Compound, Case, Method, Remark, Result
"aqueous oxidation of the Si-C bond in Si(OH)2F-CH2SiH3, a cluster model of SiC or SiCO, by the HO2⁻ anion", "3 further explicit waters, etchant at 1 mol/L, multistep oxidation", LC-ωPBE-D3(BJ)/SMD//B3LYP-D4, this method missed its lab check, largest free energy barrier at 25 °C measured from the reactants or any preceding minimum 159.4 kJ/mol; log10 of the Eyring rate constant per bond (s⁻¹) at 25 °C and 1 M etchant -15.1
reaction of the SiGe model cluster GeH2(OH)-SiH3 with OH⁻ and N(CH3)4⁺ in water that breaks the Ge–Si bond, "3 further explicit waters, etchant at 1 mol/L, its parts already together, associative path", PBE0-D3(BJ)/SMD//B3LYP-D4, this method missed its lab check; ωB97M-V's barriers for Ge and SiGe are far above those from measured etch rates, largest free energy barrier at 25 °C measured from the reactants or any preceding minimum 85.8 kJ/mol; per-bond log10 TST rate (rate in s⁻¹) for 1 M preassociated etchant at T = 25 °C -2.2
Si–O bond cleavage in SiF3-OHf(OH)3 (hafnium silicate cluster model) by H3PO4 in aqueous solution, "3 further explicit waters, etchant at 1 mol/L, associative path", PBE0-D3(BJ)/SMD//B3LYP-D4, "this method missed its lab check; the metal has fewer neighbors than in many solids, so may react far more easily than its film; the metal may hold too few waters; forms with a further bridge, which can be much lower, were left out", largest free energy barrier at 25 °C measured from the reactants or any preceding minimum 59.4 kJ/mol; log10 of the Eyring rate constant per bond (s⁻¹) at 25 °C and 1 M etchant 2.4
the aqueous cleavage of the Si-O bond of Si(OH)2-O in the ring Si(OH)2O(SiH2O)4 (a cluster model of SiO2) by H3PO4 with H3O⁺, "3 further explicit waters, etchant at 1 mol/L, its parts already together, an alternative to the lowest path found, associative path", ωB97M-V/SMD//B3LYP-D4, this method missed its lab check; the vibrations don't confirm a saddle, largest free energy barrier at 25 °C measured from the reactants or any preceding minimum 78.5 kJ/mol